Calculated properties

BaCaMg2In2 [P-3m1] by r2SCAN meta-GGA -> lattice constant a 5.099 Å, lattice constant c 8.343 Å, density 4.027 g/cm³, mean distance to the nearest neighbour 3.158 Å
Cu₂ZnGeTe₄ [I4̄] by r2SCAN meta-GGA -> lattice constant a 6.023 Å, lattice constant c 11.99 Å, density 5.922 g/cm³, mean distance to the nearest neighbour 2.580 Å, shortest distance from Te to its first shell of neighbours 2.555 Å, longest distance from Te to its first shell of neighbours 2.646 Å; vs measured: Cu2ZnGeTe4 (stannite, I-42m): density 6.067 g/cm³ (300 K, X-ray)
Ba4CaTe5 [I4/mmm] by r2SCAN meta-GGA -> lattice constant a 4.927 Å, lattice constant c 34.60 Å, density 4.855 g/cm³, mean distance to the nearest neighbour 3.384 Å
Y2CN2O2 [P63/mmc], +2.25% uniaxial strain along [0001] by r2SCAN meta-GGA -> lattice constant a 3.682 Å, lattice constant c 16.73 Å, density 4.222 g/cm³, mean distance to the nearest neighbour 1.793 Å, shortest distance from O to its first shell of neighbours 2.216 Å, longest distance from O to its first shell of neighbours 2.350 Å
Sr₃Ga₂O₆ [I4/mmm] by r2SCAN meta-GGA -> lattice constant a 3.851 Å, lattice constant c 20.17 Å, density 5.533 g/cm³, mean distance to the nearest neighbour 2.074 Å
HgCd₄SeTe₄ [R3m], ε_biax = +1.5% in the (0001) plane by r2SCAN meta-GGA -> lattice constant a 4.652 Å, lattice constant c 55.34 Å, density 5.955 g/cm³, mean distance to the nearest neighbour 2.799 Å, shortest distance from Te to its first shell of neighbours 2.839 Å, longest distance from Te to its first shell of neighbours 2.846 Å
ordered Sn₀.₅Ge₀.₅O₂ [I4̄m2] by r2SCAN meta-GGA -> lattice constant a 3.863 Å, lattice constant c 9.685 Å, density 5.866 g/cm³, mean distance to the nearest neighbour 1.920 Å, shortest distance from O to its first shell of neighbours 1.864 Å, longest distance from O to its first shell of neighbours 2.090 Å
HgZnSSe [P63mc] by HSE06 hybrid DFT -> lattice constant a 4.107 Å, lattice constant c 13.41 Å, density 6.390 g/cm³, mean distance to the nearest neighbour 2.430 Å